DFT results

| Formula | System | Theory | Remark | Result |
|---|---|---|---|---|
| H-Ge(110) surface with each top Ge atom singly terminated | etch step (*Ge)(*GeH)2GeH + Br2(g) → (*GeH)2GeHBr + *GeBr (Br2 breaking the Ge-Ge back bond), in-plane cell area of 1.36 nm² | r²SCAN+rVV10 | its k-points omit Γ, so the gap may be too wide | highest occupied level of the slab (before the step, relative to vacuum) -4.97 eV; lowest unoccupied level of the slab (before the step, relative to vacuum) -2.84 eV; highest occupied level of the slab (after the step, with any gaseous product gone, relative to vacuum) -5.47 eV; lowest unoccupied level of the slab (after the step, with any gaseous product gone, relative to vacuum) -3.54 eV |
| β-Si3N4(0001) terminated with 6.0 NH2 and 6.0 NH groups per nm² | reaction N-H* + SnMe(NMe2)3 → N-SnMe(NMe2)2* + HNMe2 (first ligand exchange), simulation cell of area 1.50 nm² | r²SCAN+rVV10 | - | highest occupied level of the slab (before the step, relative to vacuum) -4.24 eV; lowest unoccupied level of the slab (before the step, relative to vacuum) -0.54 eV; change in the cell's outward dipole (at the transition state, from the surface before the step) -0.26 e Å |
| clean α-quartz SiO2(0001) with siloxane-bridge termination | etch step (*O)4Si + HCl(g) → (*O)3SiCl + *OH (HCl breaking the Si-O back bond), in-plane cell area of 1.44 nm² | r²SCAN+rVV10 | one edge is a state of the slab's back | highest occupied level of the slab (before the step, relative to vacuum) -8.78 eV; lowest unoccupied level of the slab (before the step, relative to vacuum) -2.26 eV |
| bare (110)-oriented GaAs substrate | etch step *GaBr + HBr(g) → *GaBr-Br + H (on 1 As), where Br is shared with Ga (HBr splitting its H-Br bond; once the site has reacted with 1 HBr), in-plane cell area of 1.35 nm² | r²SCAN+rVV10 | its k-points omit Γ, so the gap may be too wide | highest occupied level of the slab (before the step, relative to vacuum) -5.76 eV; lowest unoccupied level of the slab (before the step, relative to vacuum) -4.07 eV |
| Si0.5Ge0.5(100)-(2×1):Cl (one Cl per dimer atom) | etch step (*Si)SiCl3 + HCl(g) → *SiH + SiCl4(g) (HCl breaking the last Si-Si back bond; once the site has reacted with 2 HCl), site: Si, initial bonds (Å): Cl 2.04, Cl 2.04, Cl 2.04, Si 2.38, bond broken: 2.38 Å, cell area: 1.22 nm² | r²SCAN+rVV10 | includes the strain of a crowded layer; its k-points omit Γ, so the gap may be too wide; one random arrangement of the alloy | highest occupied level of the slab (before the step, relative to vacuum) -6.26 eV; lowest unoccupied level of the slab (before the step, relative to vacuum) -4.59 eV |
| amorphous InGaZnO4 with 6.9 OH per nm² | reaction O-H* + In(NMe2)3 → O-In(NMe2)2* + HNMe2 (first ligand exchange), 1.16 nm² cell | r²SCAN+rVV10 | one patch of a glass that a learned potential made | highest occupied level of the slab (after the step, with any gaseous product gone, relative to vacuum) -4.58 eV; lowest unoccupied level of the slab (after the step, with any gaseous product gone, relative to vacuum) -3.62 eV; change in the cell's outward dipole (after the step, with any gaseous product gone, from the surface before the step) 0.29 e Å |
| bare β-Ga2O3(010) | etch step *OH + *OH → *O + H2O(g) (H2O forming from OH and a neighbouring OH; once the site has reacted with 2 HF), 1.37 nm² cell | r²SCAN+rVV10 | the initial surface may have a lower form; the surface is metastable, as it has a lower form | highest occupied level of the slab (before the step, relative to vacuum) -6.36 eV; lowest unoccupied level of the slab (before the step, relative to vacuum) -4.57 eV |
| (2×1) reconstruction of clean Si(001) | reaction Si3H8(g) → SiH(SiH3)2* + H* (dissociative adsorption) at facing atoms of two dimer rows (bare Si and bare Si), simulation cell of area 2.36 nm² | r²SCAN+rVV10 | its k-points omit Γ, so the gap may be too wide | highest occupied level of the slab (before the step, relative to vacuum) -5.35 eV; lowest unoccupied level of the slab (before the step, relative to vacuum) -4.77 eV |
| Si2N2O (amorphous, surface groups per nm²: 1.7 NH2, 3.4 OH, 3.4 NH) | etch step (*NH)(*O)Si(OH)2 + H2O(g) + H2O(g) → (*O)Si(OH)3 + *NH2 + H2O(g) (H2O breaking the Si-N back bond, with a second H2O as the proton's relay; once the site has reacted with 1 H2O), initial coordination shell of the reacting Si: 3 O at 1.62, 1.63 and 1.66 Å plus 1 N at 1.71 Å, scissile bond 1.71 Å, supercell area 1.18 nm² | r²SCAN+rVV10 | one patch of a glass that a learned potential made; one site of one small amorphous model; the surface is metastable, as it has a lower form | highest occupied level of the slab (before the step, relative to vacuum) -5.32 eV; lowest unoccupied level of the slab (before the step, relative to vacuum) -0.93 eV |
| (0001) surface of α-Al2O3, hydroxylated with 15.3 bridging OH per nm² | reaction O-H* + ZrI4 → O-ZrI3* + HI (first ligand exchange), simulation cell of area 1.37 nm² | r²SCAN+rVV10 | - | highest occupied level of the slab (after the step, with any gaseous product gone, relative to vacuum) -6.61 eV; lowest unoccupied level of the slab (after the step, with any gaseous product gone, relative to vacuum) -3.48 eV; change in the cell's outward dipole (after the step, with any gaseous product gone, from the surface before the step) -1.36 e Å |
| amorphous HfO2 with 6.7 OH per nm² | reaction O-H* + Si2Cl6 → O-Si(SiCl3)Cl2* + HCl (first ligand exchange; SiCl3 = trichlorosilyl), 1.19 nm² cell | r²SCAN+rVV10 | one patch of a glass that a learned potential made | highest occupied level of the slab (before the step, relative to vacuum) -5.68 eV; lowest unoccupied level of the slab (before the step, relative to vacuum) -1.43 eV |
| hydroxylated rutile SnO2(110), with 4.7 terminal OH and 4.7 bridging OH per nm² | reaction O-Sn(OMe)3* + H2O → O-Sn(OH)(OMe)2* + MeOH (co-reactant's ligand exchange; following O-H* + Sn(OMe)4 → O-Sn(OMe)3* + MeOH; the grafted Sn is bonded to one O and one OH of the surface), simulation cell of area 1.29 nm² | r²SCAN+rVV10 | sensitive to the slab's thickness; the starting surface has a lower form | highest occupied level of the slab (before the step, relative to vacuum) -6.41 eV; lowest unoccupied level of the slab (before the step, relative to vacuum) -5.22 eV; change in the cell's outward dipole (at the transition state, from the surface before the step) 0.16 e Å |
| H-covered Si(001)-2×1 | neutral In atom on Si's site, 2.36 nm² cell | r²SCAN+rVV10 | its k-points omit Γ, so the gap may be too wide | highest occupied level of the slab (with In in the fourth atomic layer (under a dimer row), relative to vacuum) -4.97 eV; lowest unoccupied level of the slab (with In in the fourth atomic layer (under a dimer row), relative to vacuum) -4.84 eV; highest occupied level of the slab (with In in the sixth atomic layer, relative to vacuum) -4.95 eV |
| (NH2 + H)/AlN(10-10) (1 NH2 per top Al site, 1 H per top N site) | etch step *Al + *NH2 + HCl(g) + H2O(g) → *Al-Cl + H2O(g) + NH3(g) (HCl turning NH2 into NH3, with H2O as the proton's relay), in-plane cell area of 0.93 nm² | r²SCAN+rVV10 | - | highest occupied level of the slab (before the step, relative to vacuum) -5.28 eV; lowest unoccupied level of the slab (before the step, relative to vacuum) -1.14 eV; highest occupied level of the slab (after the step, with any gaseous product gone, relative to vacuum) -5.67 eV; lowest unoccupied level of the slab (after the step, with any gaseous product gone, relative to vacuum) -1.60 eV |
| Si(001)-2×1 with H termination | neutral Ga atom on Si's site, simulation cell of area 2.36 nm² | r²SCAN+rVV10 | its k-points omit Γ, so the gap may be too wide | highest occupied level of the slab (with Ga in the top atomic layer, without that site's H, relative to vacuum) -4.96 eV; lowest unoccupied level of the slab (with Ga in the top atomic layer, without that site's H, relative to vacuum) -3.64 eV |
| hydroxylated bixbyite In2O3(111), with 3.4 bridging OH per nm² | etch step *In + *OH + HF(g) → *In-F + H2O(g) (HF turning OH into H2O), 1.78 nm² cell | r²SCAN+rVV10 | - | highest occupied level of the slab (before the step, relative to vacuum) -5.78 eV; lowest unoccupied level of the slab (before the step, relative to vacuum) -4.04 eV; highest occupied level of the slab (after the step, with any gaseous product gone, relative to vacuum) -6.02 eV; lowest unoccupied level of the slab (after the step, with any gaseous product gone, relative to vacuum) -4.28 eV |
| hydrogen-covered AlN(000-1) | neutral Y atom on Al's site, three in four outer atoms covered by H, A = 1.00 nm² | r²SCAN+rVV10 | includes a rearrangement of the surface; its k-points omit Γ, so the gap may be too wide | highest occupied level of the slab (with Y in the fourth atomic layer, relative to vacuum) -3.93 eV; lowest unoccupied level of the slab (with Y in the fourth atomic layer, relative to vacuum) -0.66 eV; highest occupied level of the slab (with Y in the sixth atomic layer, relative to vacuum) -4.02 eV; lowest unoccupied level of the slab (with Y in the sixth atomic layer, relative to vacuum) -0.69 eV |